First-principles data

Task: estimate the r2SCAN result for rhombohedral Cu1 Mg3 Pd4 (R-3m, #166).
Answer: plasma frequency ωp 5.75 eV, √⟨v_F²⟩ 6.68 ×10⁵ m/s, ρλ 11.4 ×10⁻¹⁶ Ω m², lowest plasma frequency ωp 5.74 eV, highest plasma frequency ωp in any direction 5.76 eV and ρλ product along the best axis 11.3 ×10⁻¹⁶ Ω m²

Task: estimate the r2SCAN result for Sr4GeSb (C2/c).
Answer: plasma frequency ωp 1.78 eV, √⟨v_F²⟩ 4.45 ×10⁵ m/s, ρλ 81.1 ×10⁻¹⁶ Ω m², lowest plasma frequency ωp 0.39 eV, highest plasma frequency ωp in any direction 3.01 eV and ρλ product along the best axis 30.0 ×10⁻¹⁶ Ω m²

Q: What does r2SCAN give for Mn2Ru (Cmcm)?
A: The plasma frequency ωp is 3.24 eV, the √⟨v_F²⟩ is 3.88 ×10⁵ m/s, the ρλ is 19.5 ×10⁻¹⁶ Ω m², the lowest plasma frequency ωp is 2.49 eV, the highest plasma frequency ωp in any direction is 4.03 eV and the ρλ product along the best axis is 13.5 ×10⁻¹⁶ Ω m².

Task: estimate the r²SCAN+rVV10 result for La3Te2S (C2/m).
Answer: plasma frequency ωp 2.69 eV, √⟨v_F²⟩ 4.45 ×10⁵ m/s, ρλ 32.0 ×10⁻¹⁶ Ω m², lowest plasma frequency ωp 1.56 eV, highest plasma frequency ωp in any direction 3.14 eV and ρλ product along the best axis 24.3 ×10⁻¹⁶ Ω m²

Task: estimate the r2SCAN result for orthorhombic Fe1 Mg14 Y1 (Amm2, #38).
Answer: plasma frequency ωp 3.89 eV, √⟨v_F²⟩ 5.20 ×10⁵ m/s, ρλ 18.9 ×10⁻¹⁶ Ω m², lowest plasma frequency ωp 2.71 eV, highest plasma frequency ωp in any direction 4.48 eV and ρλ product along the best axis 15.1 ×10⁻¹⁶ Ω m²

Task: estimate the r2SCAN result for Ca2RhCuN (P4/mmm).
Answer: plasma frequency ωp 4.65 eV, √⟨v_F²⟩ 6.38 ×10⁵ m/s, ρλ 15.2 ×10⁻¹⁶ Ω m², lowest plasma frequency ωp 2.69 eV, highest plasma frequency ωp in any direction 7.10 eV and ρλ product along the best axis 6.80 ×10⁻¹⁶ Ω m²

Q: What does r2SCAN give for orthorhombic Ba1 Pd5 Si2 (Immm, #71)?
A: The plasma frequency ωp is 4.03 eV, the √⟨v_F²⟩ is 5.17 ×10⁵ m/s, the ρλ is 16.6 ×10⁻¹⁶ Ω m², the lowest plasma frequency ωp is 3.34 eV, the highest plasma frequency ωp in any direction is 5.02 eV and the ρλ product along the best axis is 12.0 ×10⁻¹⁶ Ω m².

Task: estimate the r2SCAN result for rhombohedral Al7 Au3 La1 (R-3c, #167).
Answer: plasma frequency ωp 3.44 eV, √⟨v_F²⟩ 6.66 ×10⁵ m/s, ρλ 28.9 ×10⁻¹⁶ Ω m², lowest plasma frequency ωp 2.07 eV, highest plasma frequency ωp in any direction 3.95 eV and ρλ product along the best axis 22.5 ×10⁻¹⁶ Ω m²

Q: What does r2SCAN give for orthorhombic C4 Ir1 Ti6 (Cmcm, #63)?
A: The plasma frequency ωp is 2.21 eV, the √⟨v_F²⟩ is 2.91 ×10⁵ m/s, the ρλ is 32.3 ×10⁻¹⁶ Ω m², the lowest plasma frequency ωp is 1.85 eV, the highest plasma frequency ωp in any direction is 2.74 eV and the ρλ product along the best axis is 22.3 ×10⁻¹⁶ Ω m².

Q: What does r2SCAN give for Li2InSn (Pmmn)?
A: The plasma frequency ωp is 5.89 eV, the √⟨v_F²⟩ is 10.9 ×10⁵ m/s, the ρλ is 16.6 ×10⁻¹⁶ Ω m², the lowest plasma frequency ωp is 4.61 eV, the highest plasma frequency ωp in any direction is 7.54 eV and the ρλ product along the best axis is 11.5 ×10⁻¹⁶ Ω m².

Q: What does r2SCAN give for tetragonal Au3 Zr2 (I4/mmm, #139)?
A: The plasma frequency ωp is 2.68 eV, the √⟨v_F²⟩ is 2.90 ×10⁵ m/s, the ρλ is 23.1 ×10⁻¹⁶ Ω m², the lowest plasma frequency ωp is 1.84 eV, the highest plasma frequency ωp in any direction is 3.02 eV and the ρλ product along the best axis is 18.1 ×10⁻¹⁶ Ω m².

Task: estimate the r2SCAN result for orthorhombic Mg5 Pt6 Ta1 (Cmmm, #65).
Answer: plasma frequency ωp 5.18 eV, √⟨v_F²⟩ 7.06 ×10⁵ m/s, ρλ 13.7 ×10⁻¹⁶ Ω m², lowest plasma frequency ωp 3.15 eV, highest plasma frequency ωp in any direction 6.35 eV and ρλ product along the best axis 9.31 ×10⁻¹⁶ Ω m²

Q: What does r2SCAN give for hexagonal As1 Cu2 P1 Sr2 (P-6m2, #187)?
A: The plasma frequency ωp is 0.43 eV, the √⟨v_F²⟩ is 2.32 ×10⁵ m/s, the ρλ is 696 ×10⁻¹⁶ Ω m², the lowest plasma frequency ωp is 0.21 eV, the highest plasma frequency ωp in any direction is 0.51 eV and the ρλ product along the best axis is 524 ×10⁻¹⁶ Ω m².

Task: estimate the r²SCAN+rVV10 result for SrPtBi (P-6m2).
Answer: plasma frequency ωp 4.33 eV, √⟨v_F²⟩ 6.75 ×10⁵ m/s, ρλ 18.6 ×10⁻¹⁶ Ω m², lowest plasma frequency ωp 4.15 eV, highest plasma frequency ωp in any direction 4.41 eV and ρλ product along the best axis 17.0 ×10⁻¹⁶ Ω m²

Task: estimate the r2SCAN result for tetragonal Ag3 Al1 (I4/mmm, #139).
Answer: plasma frequency ωp 8.65 eV, √⟨v_F²⟩ 12.7 ×10⁵ m/s, ρλ 8.68 ×10⁻¹⁶ Ω m², lowest plasma frequency ωp 8.42 eV, highest plasma frequency ωp in any direction 8.77 eV and ρλ product along the best axis 8.64 ×10⁻¹⁶ Ω m²

Q: What does r2SCAN give for tetragonal Cr5 S4 (I4/m, #87)?
A: The plasma frequency ωp is 1.78 eV, the √⟨v_F²⟩ is 1.80 ×10⁵ m/s, the ρλ is 34.1 ×10⁻¹⁶ Ω m², the lowest plasma frequency ωp is 1.28 eV, the highest plasma frequency ωp in any direction is 2.49 eV and the ρλ product along the best axis is 23.0 ×10⁻¹⁶ Ω m².